Compound; Space group; Case; Theory; Remark; Result
isolated neutral Ne–Sb atom pair; -; most stable electronic state found; scalar-relativistic r2SCAN; -; "energy of the highest occupied orbital at an internuclear distance of 3 Å -5.63 eV; energy of the highest occupied orbital at an internuclear distance of 3.25 Å -5.73 eV"
wurtzite GaN; P63mc, hexagonal; point defect Pb_Ga, N↑ − N↓ equivalent to 0 μB at q = +1 and 1 μB at q = 0; r2SCAN + one-dimensional multiphonon theory with HSE06 coupling; "from an extrapolated curve; near or past the s-wave limit, so it only shows fast capture; such values missed their lab check badly, and real capture can be far faster"; direct MPE electron capture cross section at room temperature (initial charge +1) 7.8e-13 cm²
gaseous CoCp(N2); -; name: (cyclopentadienyl)(dinitrogen)cobalt; ωB97M-V without VV10//ωB97X-D3(BJ); -; dipole moment 1.51 D
the gas-phase silylation Pt(acac)2 + SiH4 → Pt(SiH3)(acac) + Hacac; -; Hacac: acetylacetone (enol), acac: acetylacetonate; ωB97M-V//ωB97X-D3(BJ); "not checked against measurements; a species has a lower, rearranged form"; "reaction enthalpy ΔHr (298 K) 97.8 kJ mol⁻¹; ΔrG(100 °C, 1 bar) 66.2 kJ mol⁻¹; ΔrG(200 °C, 1 bar) 57.3 kJ mol⁻¹; ΔrG(300 °C, 1 bar) 48.2 kJ mol⁻¹; ΔrG(400 °C, 1 bar) 39.1 kJ mol⁻¹"
a-In–Ga–Zn–O with cation ratio In:Ga:Zn = 5:1:6; -; "O atom (bonded to 4 Zn; 3.10 Å from the defect) at an O vacancy holding one H (charge +1; as H on metal; the missing O was bonded to 2 In and 2 Zn; nearest metals Zn at 1.9 Å, In at 2.0 Å, In at 2.2 Å, Zn at 2.4 Å and Zn at 3.0 Å)"; LAK on r2SCAN geometries; "such values missed their lab check; a learned potential made the glass"; ¹⁷O C_Q -1.50 MHz
the gas-phase dissociative ionization e⁻ + CHF2Cl → CF2Cl + H⁺ + 2 e⁻; -; -; CCSD(T)//ωB97X-D3(BJ); -; 0 K thermochemical limit for the reaction 17.93 eV
interstitial H in amorphous Ga-Zn oxide (Ga:Zn = 5:1); -; mean over samples, Fermi level at the conduction band minimum, against ½H2; HSE06 hybrid DFT; "a learned potential made the glass; not checked against measurements"; "formation energy at the most stable site in charge state +1 -0.34 eV; lowest formation energy over sites at charge -1, considering only hydride configurations at -1 0.24 eV"
splitting of chemisorbed SiH2I into adsorbed SiH2 and an iodine adatom on Si-terminated C54-type TiSi2(111); -; -; r2SCAN+rVV10//rev-vdW-DF2; the same calculation in rev-vdW-DF2 missed its lab check; energy barrier for the surface reaction from the adsorbed initial state 0.07 eV
SiH3F on CsCl-type RuSi(110) terminated by both Ru and Si; -; -; rev-vdW-DF2; some starts fell apart, so it may be short-lived; "ΔZPE_ads -0.01 eV; net charge of the adsorbed species by Bader analysis 0.05 e; change in work function due to adsorption of one adsorbate per 0.97 nm² 0.05 eV; harmonic ν_max of the adsorbate 2169 cm⁻¹"
single O2 molecule in an interstitial position in amorphous 1:2 In-Zn oxide; -; at a site beside a void where it rests at charge 0 as a triplet O2 molecule, with O bonded to no metal, and O bonded to Zn at 2.34 Å, Zn at 2.44 Å; DD-PBE0; "a learned potential made the glass; not checked against measurements, and a related check on crystals missed; one site in one model"; (1-/2-) charge transition level below the CBM 0.55 eV
a-GaZnO (Ga:Zn = 1:5); -; "H atom (neighbours Zn at 1.68 Å (which has 3 O), Zn at 1.75 Å (3 O); nearest O at 2.90 and 2.93 Å) at an O vacancy holding one H (charge 0; as H on metal; the missing O was bonded to 1 Ga and 2 Zn; nearest metals Zn at 1.8 Å, Zn at 2.1 Å, Zn at 2.7 Å, Zn at 2.8 Å and Ga at 2.8 Å)"; LAK on r2SCAN geometries; "a learned potential made the glass; the structure isn't a minimum in HSE06; this form is never the stable one in HSE06"; s-orbital spin population in the atom's PAW sphere 0.001 electrons
gas-phase reaction WCl5(NHMe) → WCl5 + NHMe; -; -; PBE0-D3(BJ); "not checked against measurements; spin-orbit coupling is treated only roughly"; "bond-breaking enthalpy at 298 K 209.5 kJ mol⁻¹; ΔS(298 K, 1 bar) for the reaction 165 J/(mol K)"